DFT results

HSE06+D3 gives Cl<sub>3</sub>F<sub>3</sub>GeSi (#12) a d<sub>min</sub>(Si–first shell) of 2.007 angstrom and a longest center-to-vertex distance in the Si coordination polyhedron of 2.011 angstrom.

HSE06 predicts that Na4MgSi2Se6 (C2) has a d<sub>min</sub>(Si–first shell) of 2.266 angstrom and a longest center-to-vertex distance in the Si coordination polyhedron of 2.319 angstrom.

r²SCAN gives Co<sub>3</sub>Ge<sub>2</sub>Ni<sub>3</sub>Si<sub>4</sub> (#6) a d<sub>min</sub>(Si–first shell) of 2.275 angstrom and a longest center-to-vertex distance in the Si coordination polyhedron of 2.704 angstrom.